When Ca2Pt2GaSn3 (Cm) is calculated with DFT (PBEsol) (remark: without LO-TO splitting), the highest Γ-point phonon frequency is 203 cm⁻¹.

When MgHfSn2 (R-3m) is calculated with r2SCAN+SOC (remark: doubtful: it includes the strain energy of another functional's geometry), the formation energy from the elements is -0.2 eV atom⁻¹.

We ran EAM (force field) on Fe2Co2Al (R-3m) (remark: without LO-TO splitting) and found that its highest Γ-point phonon frequency is 346 cm⁻¹.

We ran HSE06 hybrid DFT on the (010) surface of CaZnAs (C2/m) (8.4 Å film) and found that its CBM depth below vacuum is 2.5 eV.

When a nanosheet of HfSn2S4Se2 (C2/m) (3 layers) is calculated with HSE12s, the CBM depth below vacuum is 5.4 eV.

When Al16P10SiAs5 (P1) (close pair) is calculated with HSE06 hybrid DFT (remark: doubtful: it includes the strain energy of another functional's geometry), the E(pair) − E(isolated defects) is -0.983 eV.

We ran N12 on Ni2AuCu (I-4m2) and found that its DOS near E_F (about ±0.4 eV) is 1.457 states/eV per atom, its spin polarization P close to the Fermi level is -15.47 % and its largest on-site spin moment is 0.174 μB.

We ran HSE06 hybrid DFT on the (11-20) Hf2CN4 surface (P-3m1) (5.3 Å film) and found that its calculated smallest direct gap is 2.857 eV.

We ran SevenNet-l3i5+D3(BJ) (machine-learned potential) on a neutral Hf-on-Ag antisite (site 2 of 2) in CsRbAg2HfSe4 (P2) (36-atom cell, from the pure elements) and found that its ΔE_f is -1.0 eV.

We ran vdW-DF-cx on the (010) surface of ScBi2S4Cl (C2/m) (9.8 Å film) (remark: doubtful: it includes the strain energy of another functional's geometry) and found that its γ_surf is 0.9 J m⁻².

We ran DFT (PBEsol) on the (010) Sc5AlN6 surface (Cmmm) (19.8 Å film) and found that its γ_surf is 1.2 J m⁻².

When Ti2PtSiGe (Pmc2_1) is calculated with r2SCAN meta-GGA, the formation energy from the elements is -0.8 eV atom⁻¹.

We ran rVV10 on lanthanum on the hafnium site (LaHf) (site 1 of 2) in Hf2ZrTaS8 (P2/m) (1 in 4) and found that its energy of substitution is 1.1 eV.

We ran PET-OMat-S (machine-learned potential) on Ag4Hg2SiGeS2Te6 (Cm) and found that its incompressibility is 26 GPa.

We ran r2SCAN+SOC on Hf2TaNb3N6 (P3m1) and found that its DOS near E_F (about ±0.4 eV) is 0.250 states/eV per atom.

When ScVO4 (Cmcm) is calculated with PBEsol+DMFT, the largest paramagnetic-state d-shell local moment at long times is 0.017 μB and the highest instantaneous on-site magnetic moment of the d electrons is 1.472 μB.